DFT results

methylated amorphous SiO2 (a model of SiOCH), with 2.8 Si-CH3 and 1.4 OH per nm², reaction BuCHCH2 → C6H12(CH3)* (in which the surface's Si-C bond parts, with what it took from the surface in brackets; BuCHCH2 = 1-hexene), 1.45 nm² cell, gas at 10 Pa / transition-state theory on rev-vdW-DF2//r2SCAN+rVV10 (remark: this method missed its lab check on sticking probabilities; one patch of a glass that a learned potential made; the slab may have a lower form; with estimated vibrations) / log10 of the net rate per site in s⁻¹ at 150 °C, for this reaction in the absence of competing ones -35.4 / log10 of the net rate per site in s⁻¹ at 250 °C, for this reaction in the absence of competing ones -28.9 / log10 of the net rate per site in s⁻¹ at 350 °C, for this reaction in the absence of competing ones -24.4 / log10 of the net rate per site in s⁻¹ at 450 °C, for this reaction in the absence of competing ones -21.2